tetragonal Ti$_{2}$Nb$_{2}$C$_{3}$N in I4/mmm was studied in LDA, where its near-Fermi-level density of states (DOS, window half-width ≈ 0.4 eV) equals 0.326 states/eV per atom and its ΔE$_{mix}$ vs. P4/mmm TiNbN$_{2}$ and P4/mmm TiNbC$_{2}$ equals -34.16 meV per atom.

O substituting for N (next to 2 Sc and 4 Zr) in Zr3ScN4 in Pm-3m (1 in 16) was studied in SevenNet-l3i5 (machine-learned potential), where its substitutional energy equals -1.73 eV.

A neutral S-on-Bi antisite in Bi2O2S in I4/mmm (25-atom cell, from the pure elements) was studied in r²SCAN (remark: doubtful: it includes the strain energy of another functional's geometry), where its E$_{f}$ equals 3.44 eV.

Within r²SCAN+D3(BJ), Br substituting for Te in HfSiTe in P4/nmm (1 in 8) is found to have a near-Fermi-level density of states (DOS, window half-width ≈ 0.4 eV) of 0.219 states/eV per atom.